DFT results

Compound	Space group	Case	Method	⟨v_F⟩ [×10⁵ m/s]
ScOs2	P63/mmc	r2SCAN structure	r2SCAN with spin–orbit coupling	2.98
TiReSi	P-62m	r²SCAN geometry	PBEsol	3.58